Simulation summary

1. β-BiTaO4, holes: r2SCAN with spin–orbit coupling thermoelectric power (TEP) at room temperature with doping of 1e+18 per cubic centimetre 588 μV/K, thermoelectric power (TEP) at room temperature with doping of 1e+19 per cubic centimetre 390 μV/K, thermoelectric power (TEP) at room temperature with doping of 1e+20 per cubic centimetre 198 μV/K, thermoelectric power (TEP) at room temperature with doping of 1e+21 per cubic centimetre 48 μV/K
2. Ag2In2SiSe6 (Cc), holes: r2SCAN with spin–orbit coupling (remark: The undoped crystal's own electrons and holes change the coefficient by 10 μV/K or more up to 10¹⁸ per cm³ at 900 K, and the second set's often at heavier doping and lower temperature too. Those values hang on the gap, and on giving electrons and holes the same relaxation time. r2SCAN usually makes a gap too narrow. HSE06 gives these bands a gap of 1.41 eV) thermoelectric power (TEP) at 600 K with doping of 1e+18 per cubic centimetre 641 μV/K, thermoelectric power (TEP) at 600 K with doping of 1e+19 per cubic centimetre 445 μV/K, thermoelectric power (TEP) at 600 K with doping of 1e+20 per cubic centimetre 258 μV/K, thermoelectric power (TEP) at 600 K with doping of 1e+21 per cubic centimetre 117 μV/K
3. K4HgSb2 (#166), 300 K: r2SCAN+rVV10 50% thermal conductivity accumulation frequency 23 cm-1, 90% thermal conductivity accumulation frequency 53 cm-1
4. CuMg14FeO16 (#47): r2SCAN+U (remark: has imaginary modes; may be too low, without LO-TO splitting) maximum phonon frequency 669 cm-1
5. WMoSe4 (P-3m1): HSE06 with spin–orbit coupling intrinsic carrier concentration n_i at T = 900 K 6.2e+16 cm^-3
6. stannite Cu2CdGeSe4, electrons: r2SCAN with spin–orbit coupling (remark: The undoped crystal's own electrons and holes change the coefficient by 10 μV/K or more up to 10¹⁸ per cm³ at 600 K and up to 10¹⁹ at 900 K, and the second set's often at heavier doping and lower temperature too. Those values hang on the gap, and on giving electrons and holes the same relaxation time. r2SCAN usually makes a gap too narrow. HSE06 gives these bands a gap of 0.82 eV) thermoelectric power (TEP) at 600 K with doping of 1e+18 per cubic centimetre -105 μV/K, thermoelectric power (TEP) at 600 K with doping of 1e+19 per cubic centimetre -101 μV/K, thermoelectric power (TEP) at 600 K with doping of 1e+20 per cubic centimetre -82 μV/K
7. K3ScSi2O7 (P63/mmc): DFT (r2SCAN) vibrational free energy at 50 K 73 meV/atom, vibrational free energy at 100 K 71 meV/atom, vibrational free energy at 200 K 61 meV/atom, vibrational free energy at 298 K 44 meV/atom, vibrational free energy at 600 K -45 meV/atom, vibrational free energy at 1000 K -216 meV/atom
8. SrN (#12): r2SCAN and HSE06 high-frequency dielectric constant 6.75, vibrational part of the static dielectric constant 7.07, optical index n 2.60, Δn 0.515, R (below E_g) 0.197, optical polarizability 6.71 Å³ per formula unit